Simulation summary

Within rev-vdW-DF2, Al(Me-amd)Cl2 on RuAl(110), mixed Al/Ru termination (Me-amd: N,N'-dimethylacetamidinate) is found to have a shortest bond from adsorbate Al to surface Ru of 2.54 Å, a shortest bond from adsorbate Al to surface Al of 3.00 Å, a shortest bond from adsorbate N to surface Al of 2.17 Å, a shortest bond from adsorbate N to surface Ru of 2.28 Å, a shortest bond from adsorbate H to surface Ru of 1.96 Å and a shortest bond from adsorbate Cl to surface Ru of 2.53 Å.